Simulation summary

[PBEsol] C1 Si3 in No. 115: density of electronic states g(E) within roughly 0.2 eV on either side of the Fermi level = 0.150 states/eV per atom, average v_F = 4.041 10⁵ m/s
[HSEsol] Mo4InSe8 in F-43m: net spin moment = 0.1 Bohr magnetons per atom
[optB88-vdW] Al2 As1 N1 in No. 8: density of electronic states g(E) within roughly 0.2 eV on either side of the Fermi level = 0.032 states/eV per atom
[LDA] eta2-AlCu in No. 12, started as P-1: ΔE_f = -0.3 eV per atom; vs observed: formation enthalpy = -9.5 kcal/mol (298 K)
[PBEsol] Ge1 O4 Zr1 in No. 11: conduction-band effective mass = 1.24 m_0
[SevenNet-l3i5 (machine-learned potential)] Tl3IrF6 in Fm-3m: lowest zone-center optical phonon frequency (negative if imaginary) = -83.05 1/cm
[MACE-MPA-0 (machine-learned potential)] C1 Hf2 O6 in No. 21 (remark: without LO-TO splitting): top zone-centre optical mode = 995 1/cm
[rSCAN] titanium mononitride (TiN): density of electronic states g(E) within roughly 0.2 eV on either side of the Fermi level = 0.409 states/eV per atom, average v_F = 7.277 10⁵ m/s